Computed values

tetragonal perovskite TiPbO3, interstitial F atom
functional: DD-RSH-CAM
nearest-neighbour F–Pb distance, charge state +3: 2.03 Å
nearest-neighbour F–Ti distance, charge state -1: 2.11 Å